{"formula": "Ti2Al5Si", "sg": "P-4m2, tetragonal", "xc": "PBE", "shear modulus [GPa]": 95, "E-modulus [GPa]": 221}
{"formula": "YZrRh2", "sg": "Fm-3m, cubic", "xc": "r2SCAN", "compression modulus [GPa]": 142}
{"formula": "NaSr2BrO6", "sg": "C2/m", "xc": "r2SCAN", "cell volume per atom [Å³/atom]": 12}
{"formula": "Sr5As3H", "sg": "P63/mcm, hexagonal", "xc": "G0W0 from r²SCAN, before the exciton", "one-shot GW bandgap before subtracting the exciton binding energy [eV]": 1.67}